{"compound": "Zr3Pt4Sb4", "space_group": "I-42m", "method": "PBEsol", "electron effective mass [m_e]": 0.35}
{"compound": "TeSe3O", "space_group": "P1", "method": "WC", "electron effective mass [m_e]": 0.50}
{"compound": "C4HN5", "space_group": "P21/c", "system": "(010) biaxial strain, ε = +2.4%", "method": "r2SCAN+D3(BJ)", "electron effective mass [m_e]": 2.93}
{"compound": "Tl2GeSe3", "space_group": "P-1", "system": "(001) biaxial strain, ε = -1.5%", "method": "r²SCAN", "electron effective mass [m_e]": 0.40}
{"compound": "W3S2Se4", "space_group": "P3m1", "system": "uniaxial strain ∥ [11-20]: +1.5%, transverse dimensions constant", "method": "HSE06+D3", "electron effective mass [m_e]": 0.36}
{"compound": "InSeCl", "space_group": "P3m1", "method": "HSEsol", "electron effective mass [m_e]": 0.25}
{"compound": "C8H4As2", "space_group": "P21/c", "method": "optB88-vdW", "electron effective mass [m_e]": 1.24}
{"compound": "Lu2Cu2SrPbS6", "space_group": "Amm2", "system": "uniaxial strain ∥ [100]: +0.75%", "method": "HISS", "remark": "doubtful", "electron effective mass [m_e]": 0.59}
{"compound": "C8H8OSe2", "space_group": "P-1", "system": "at 1 GPa", "method": "r2SCAN+rVV10", "remark": "doubtful", "electron effective mass [m_e]": 4.07}
{"compound": "MgHg2S2Se", "space_group": "Cmc21", "method": "r²SCAN", "electron effective mass [m_e]": 0.12}
{"compound": "CdZn4Se4Te", "space_group": "R3m", "method": "r²SCAN", "remark": "doubtful: the gap is so narrow that the bands may be inverted", "electron effective mass [m_e]": 0.09}
{"compound": "LiH3NBr", "space_group": "P21", "method": "OFR2", "electron effective mass [m_e]": 0.45}
{"compound": "Cs2GeCl5Br", "space_group": "I4mm", "system": "uniaxial strain ∥ [001]: +1.5%", "method": "PBEsol", "electron effective mass [m_e]": 0.55}
{"compound": "Pb3Sn2CdS6", "space_group": "C2/m", "method": "MGGAC", "remark": "doubtful: the gap is so narrow that the bands may be inverted", "electron effective mass [m_e]": 0.15}
{"compound": "C6H14Fe2N4O4Te2", "space_group": "P-1", "method": "HSE06+D3", "remark": "doubtful", "electron effective mass [m_e]": 6.16}
{"compound": "Hg3Cd5S7Se", "space_group": "P3m1", "system": "same cell size and shape as Hg3Zn5S7Se", "method": "PBEsol", "remark": "doubtful: the gap is so narrow that the bands may be inverted", "electron effective mass [m_e]": 0.05}
{"compound": "CdBe3S3Se", "space_group": "Amm2", "method": "r²SCAN", "electron effective mass [m_e]": 0.39}
{"compound": "C5H5NO3S", "space_group": "P21/c", "system": "at 6 GPa", "method": "rVV10", "electron effective mass [m_e]": 1.66}
{"compound": "C5H5BO4", "space_group": "P21/c", "method": "r2SCAN+D3(BJ)-ATM", "remark": "doubtful", "electron effective mass [m_e]": 5.99}
{"compound": "WSe2", "space_group": "P-6m2", "system": "at 8 GPa", "method": "r²SCAN", "electron effective mass [m_e]": 0.44}
{"compound": "Pd2SiS6", "space_group": "C2/m", "method": "PBEsol", "electron effective mass [m_e]": 0.78}
{"compound": "CaMn2NbO6", "space_group": "P1", "method": "r²SCAN", "remark": "doubtful", "electron effective mass [m_e]": 3.79}
{"compound": "triclinic Ag2Mo2O7", "system": "(100) biaxial strain, ε = +2%", "method": "PBEsol", "electron effective mass [m_e]": 1.27}
{"compound": "Na5AgAs2S8", "space_group": "Pm", "system": "uniaxial strain ∥ [010]: +1.5%, transverse dimensions constant", "method": "r²SCAN", "remark": "doubtful", "electron effective mass [m_e]": 0.45}
{"compound": "In2CN2O2", "space_group": "P-3m1", "method": "r²SCAN", "electron effective mass [m_e]": 0.41}
{"compound": "MgGe2Sn2O5", "space_group": "Cm", "system": "same cell size and shape as MgCd2Sn2O5", "method": "HSE06", "remark": "doubtful: a control may not isolate what it is meant to, or may not be quite as described", "electron effective mass [m_e]": 0.54}
{"compound": "C16H11BrO", "space_group": "P21/c", "system": "at 3 GPa", "method": "r2SCAN+D3(BJ)", "remark": "doubtful: the cell isn't fully relaxed", "electron effective mass [m_e]": 4.20}
{"compound": "LiFeBr2I2", "space_group": "C2", "method": "PBEsol", "remark": "doubtful", "electron effective mass [m_e]": 3.79}
{"compound": "PdGeTe3", "space_group": "C2/m", "method": "r2SCAN+rVV10", "remark": "doubtful: the gap is so narrow that the bands may be inverted", "electron effective mass [m_e]": 0.25}
{"compound": "Ba3As2S8", "space_group": "P-3m1", "system": "(0001) biaxial strain, ε = -1.5%", "method": "r²SCAN", "electron effective mass [m_e]": 0.38}
{"compound": "ZrMo2S8", "space_group": "P-3m1", "method": "LDA", "electron effective mass [m_e]": 0.73}
{"compound": "GeFBr", "space_group": "P21/m", "method": "r2SCAN+rVV10", "remark": "doubtful", "electron effective mass [m_e]": 0.36}